First-principles data

compound	symmetry	system	functional	remark	result
amorphous phase of In-Ga-Zn-O with 5:1:3 cation stoichiometry	-	In atom (with a share of the trapped electrons; neighbours O at 2.10, 2.11, 2.28 and 2.30 Å; nearest metal In at 2.80 Å; 2.7 Å from the defect) at interstitial H (charge -1; as a hydroxyl; nearest metals Ga at 2.4 Å, Ga at 2.6 Å, Zn at 2.6 Å, In at 2.7 Å and In at 2.8 Å)	HSE06 on r2SCAN geometries	such values missed their lab check, which had only other elements; a learned potential made the glass; it may ionize in a larger cell; metals trap two of the electrons, and in HSE06 such forms are almost never as stable as charge +1; includes a lasting rearrangement of the glass	¹¹⁵In quadrupole coupling C_Q (eQV_zz/h) 297 MHz; EFG asymmetry parameter η 0.30
a-Si3N4 surface bearing 4.3 NH2 groups and 4.3 NH groups per nm²	-	reaction N-H* + Mo(NMe2)4 → N-Mo(NMe2)3* + HNMe2 (Mo(NMe2)4 = tetrakis(dimethylamido)molybdenum) at a full inhibitor layer of acetylacetone (enol) (bound by Hacac + NH2* → C5H7O2* + NH3; 3.4 per nm²), less one molecule per cell,, 1.16 nm² of surface per supercell	r2SCAN+rVV10	not checked against measurements; its edge-sharing tetrahedra may be unusually reactive; one patch of a glass that a learned potential made; the slab has a lower form	transition-state energy referenced to the reactants at infinite separation 2.64 eV; ΔE‡ (from the adsorbed state) 3.67 eV; TS energy on the inhibited surface relative to that on the uninhibited surface, each at its best site 2.76 eV; reaction energy including product desorption, relative to the separated reactants 0.99 eV
SiMe2(OMe)2 adsorbed on α-cristobalite SiO2(101) with 4.9 single silanols per nm²	-	coverage 0.61 per nm², intact	r2SCAN+rVV10	this method missed its lab check	E_ads (negative for stable adsorption) -1.06 eV
amorphous InGaZnO4	-	O atom (bonded to 3 In and 1 Ga at 2.11 to 2.25 Å), defect-free, quenched sample 3	LAK on r2SCAN geometries	such values missed their lab check; a learned potential made the glass	oxygen-17 quadrupolar coupling C_Q -2.14 MHz
bridged organosilica glass (SiCOH) with 25% CH2 and 75% O bridges (simulated as Si32C16O48H32)	-	one CO2 molecule, at one cell's bottleneck, in a ring of 8 Si, 2 C and 6 O atoms, centred 2.06 Å from the nearest atom of the undisturbed glass, closest contact C to H 2.25 Å	transition-state theory on r2SCAN+rVV10	not checked against measurements; the glass is a bond-switching model; uncertain by an order of magnitude or more; a real film may be far more permeable	decimal logarithm of the permeability P (mol m⁻¹ s⁻¹ Pa⁻¹) of that simulation cell in the dilute-gas limit at 200 °C -22.0; decimal logarithm of the permeability P (mol m⁻¹ s⁻¹ Pa⁻¹) of that simulation cell in the dilute-gas limit at 400 °C -20.1
Ni adatom on Si-terminated fluorite NiSi2(111)	-	ideal surface with the energetically preferred termination	DFT-r2SCAN	not checked against measurements; which defect holds an off-stoichiometry is unsure; this ideal face wouldn't be stable in equilibrium	E_f^eff at 300 °C (relative to stoichiometric bulk) 1.54 eV
H-terminated Si(001)-(2×1) under −3.0% biaxial strain	-	neutral Sn atom on Si's site, simulation box cross-sectional area: 2.22 nm2	r2SCAN+rVV10	-	Hirshfeld charge of the Sn atom (in the top atomic layer) 0.17 e; Hirshfeld charge of the Sn atom (in the second atomic layer) 0.09 e; Hirshfeld charge of the Sn atom (in the third atomic layer (between the dimer rows)) 0.10 e; Hirshfeld charge of the Sn atom (in the third atomic layer (under a dimer row)) 0.09 e; Hirshfeld charge of the Sn atom (in the fourth atomic layer (between the dimer rows)) 0.09 e; Hirshfeld charge of the Sn atom (in the fourth atomic layer (under a dimer row)) 0.08 e
HCOOH on the bare p(2×2)-reconstructed Si(100) surface with buckled dimers	-	intact molecule, surface coverage 0.85 nm^-2	rev-vdW-DF2//r2SCAN+rVV10	the same calculation in r2SCAN+rVV10 missed its lab check; at best metastable, as a reacted form is lower in r2SCAN+rVV10	E_ads (negative for stable adsorption) -1.41 eV
substitutional W atom in the top layer of Nb(110)	-	-	BEEF-vdW on rescaled rev-vdW-DF2 geometries	the same calculation in rev-vdW-DF2 missed its lab check on pure metals	substitution energy of W for Nb relative to bulk W and bulk Nb 0.44 eV; energy of segregation from the corresponding site 4.6 Å deep to this site (negative if favorable) 0.54 eV
an isolated pair of neutral W and Pb atoms	-	lowest electronic state found, classical scattering by the repulsive part of the potential, Pb striking W at rest, by laboratory energy	scalar-relativistic r2SCAN	not checked against measurements	nuclear stopping cross-section S_n(E) at E = 213 eV 637 eV Å²; nuclear stopping cross-section S_n(E) at E = 638 eV 1250 eV Å²; nuclear stopping cross-section S_n(E) at E = 2127 eV 2440 eV Å²; nuclear stopping cross-section S_n(E) at E = 6381 eV 4260 eV Å²
initially bare Al(110), after adsorbing 4.4 S per nm²	-	reaction 1/2 S2(g) → S(surface), 0.90 nm² cell	r2SCAN+rVV10	this method missed its lab check; a rebuilt layer, which a real surface needn't reach	avg. reaction energy, zero to current coverage -2.69 eV; mean differential reaction energy over the coverage step from 2.2 per nm² to this coverage -2.77 eV
gas-phase ion-pair formation e⁻ + SiF2(OEt) → SiF2⁻ + OEt⁺ (rearranged) + e⁻	-	-	CCSD(T)//ωB97X-D3(BJ)	not checked against measurements	0 K thermochemical threshold energy 8.95 eV
rutile SnO2	P4_2/mnm	Hf_Sn, charge state 0, defect concentration 1×10²⁰ cm⁻³, orientational average	HSE06 (partly with r2SCAN force constants) + T-matrix and Boltzmann transport	the same calculation in r2SCAN missed its lab check	lattice thermal conductivity κ_L at 200 K 60.8 W/(m·K); lattice thermal conductivity κ_L at 400 K 28.9 W/(m·K); lattice thermal conductivity κ_L at 600 K 19.0 W/(m·K)
the gas-phase ion-pair formation e⁻ + AlMe(acac) → Al(acac)⁺ + CH3⁻ + e⁻	-	acac: acetylacetonato	r2SCAN-D4//ωB97X-D3(BJ)	not checked against measurements	0 K thermochemical threshold energy 8.68 eV
gaseous GaH2(NHMe)	-	name: dihydrido(methylamido)gallium	ωB97M-V//ωB97X-D3(BJ)	the ion is at best metastable	Ga 4p contribution to the orbital occupied by the extra electron at the optimized anion geometry 64 %; Ga 4s contribution to the orbital occupied by the extra electron at the optimized anion geometry 12 %; N 2p contribution to the orbital occupied by the extra electron at the optimized anion geometry 10 %; H 1s contribution to the orbital occupied by the extra electron at the optimized anion geometry 7 %; proportion of the added electron's orbital lying outside the occupied shells of the free atoms at the optimized anion geometry 6 %; RMS radius of the excess-electron orbital in the relaxed anion 2.3 Å
oxidative reaction of CH3C(O)OOH with the Si–Si linkage of the silicon model cluster Si(SiH3)2F–SiH3 in aqueous medium	-	stepwise oxidation mechanism, 3 additional explicit waters, etchant concentration 1 mol/L	ωB97M-V/C-PCM//B3LYP-D4	this method missed its lab check; in ωB97M-V/SMD it lies below a neighboring minimum, so is no barrier from that side	Gibbs free energy of the first transition state (Si-O bond formation and 2 H transfers) relative to the separated reactants at 25 °C 58.3 kJ/mol
gaseous PMe2(NCO)	-	name: (isocyanato)dimethylphosphine	ωB97X-D3(BJ)	-	Hirshfeld charge of the phosphorus atom 0.20 e; Hirshfeld fragment charge per coordinated methyl group -0.01 e; Hirshfeld charge on the isocyanato ligand -0.19 e
H2PO4⁻-assisted hydrolysis of the Si–O bond in Si(OSiH3)2F-OSiH3 (SiO2 cluster model) in aqueous solution	-	3 added explicit waters, c(etchant) = 1 mol/L, along the associative path	ωB97M-V/SMD//B3LYP-D4	this method missed its lab check	electronic energy of the adduct (third intermediate) referenced to the infinitely separated reactants -16.7 kJ/mol; relative electronic energy of TS4 (Si–O bond breaking, separated reactants set to zero) -14.1 kJ/mol; electronic energy of the product complex relative to the isolated reactants -32.3 kJ/mol
cubic Y2O3	Ia-3	Ti_i	DD-RSH-CAM	this charge state isn't settled	shortest Ti–O bond length, q = +4 1.79 Å; shortest Ti–O bond length, q = +3 1.98 Å; shortest Ti–O bond length, q = +2 2.18 Å; shortest Ti–O bond length, q = +1 2.26 Å; shortest Ti–O bond length, q = -1 2.21 Å; shortest Ti–O bond length, q = -3 2.18 Å
phosphorus–tellurium neutral-atom pair in isolation	-	lowest state found, referenced to the free atoms	scalar-relativistic Hartree-Fock	not checked against measurements	interaction energy at a separation of 1.2 Å 64.91 eV; interaction energy at a separation of 1.3 Å 44.33 eV; interaction energy at a separation of 1.4 Å 29.57 eV; interaction energy at a separation of 1.5 Å 19.07 eV; interaction energy at a separation of 1.6 Å 11.76 eV; interaction energy at a separation of 1.8 Å 3.544 eV
pristine Cu(111)	-	HfCl4 adsorbed on a full inhibitor layer of pyridine (bound by pyridine → C5H4N* + ½ H2; 4.7 per nm²), less one molecule per cell,, at a gas pressure of 10 Pa, in a 1.48 nm² simulation cell	transition-state theory on optB88-vdW//r2SCAN+rVV10	not checked against measurements; it binds more strongly between the inhibitors; rates may be too high at low temperature; with estimated vibrations	log10 θ_eq of the intact molecule at 250 °C, neglecting reactions -4.9
pristine TiN(100)	-	reaction Mo(NtBu)2(NMe2)2 → Mo(NtBu)2(NMe2)* + NMe2* (Mo(NtBu)2(NMe2)2 = bis(tert-butylimido)bis(dimethylamido)molybdenum) at a full inhibitor layer of aniline (bound by aniline → C6H6N* + ½ H2; 4.5 per nm²), 1.78 nm² of surface per supercell	r2SCAN+rVV10	not checked against measurements; from a constrained structure, not a true saddle	transition-state energy referenced to the reactants at infinite separation 4.81 eV; TS energy on the inhibited surface relative to that on the uninhibited surface, each at its best site 7.83 eV
Si at the coincidence interface of Rh(111) with N-terminated WC-type TaN(0001)	-	one solute atom per 1.00 nm², matched at 16:13 surface cells, rotated by 13.9°, TaN strained by 1.5% and 1.5%	DFT-r2SCAN	this method missed its lab check; an idealized interface, with no sites tried inside the TaN; the host has moments that may be an artifact; the fracture surfaces are metastable	Rice-Wang strengthening energy per solute atom (positive = strengthening, negative = embrittling), solute remaining on the Rh surface -0.32 eV; change in ideal work of separation per area, solute remaining on the Rh surface -0.05 J/m²
NiCuSb2	P-3m1	orientation-averaged, single crystal, diffuse surface scattering (p = 0)	r2SCAN with spin–orbit coupling + a Boltzmann size-effect model	not checked against measurements; its bulk resistivity comes from a calculation that missed its lab check	ρ(295 K) of a square wire, w = h = 5 nm 34.9 μΩ-cm; ρ(295 K) of a square wire, w = h = 10 nm 22.3 μΩ-cm; ρ(295 K) of a square wire, w = h = 20 nm 15.9 μΩ-cm; ρ(295 K) of a square wire, w = h = 50 nm 12.1 μΩ-cm